When Li₃Ce₂MnSe₆ [C2/m] is calculated with r²SCAN, the nearest neighbours (Li–Se) is 2.78 Å, the nearest neighbours (Mn–Se) is 2.78 Å and the nearest neighbours (Ce–Se) is 2.89 Å. When FeCo₇Rh₂ [P-1] is calculated with r²SCAN, the nearest neighbours (Co–Co) is 2.49 Å, the nearest neighbours (Co–Rh) is 2.52 Å and the nearest neighbours (Fe–Co) is 2.54 Å.